First-principles data

| compound | case | functional | remark | energy of the unreacted molecule adjacent to the bond vs. the isolated molecule and guest-free glass [eV] |
|---|---|---|---|---|
| glassy As2Se3 | reaction As-Se + HF → As-F + H-Se of one molecule with one As-Se bond, attack at the As of one AsSe3 unit, 2.43 Å bond picked for low final-state energy, leaving Se shared by 2 As with a bridging angle of 88° | r2SCAN+rVV10 | not checked against measurements; a learned potential made the glass | -0.45 |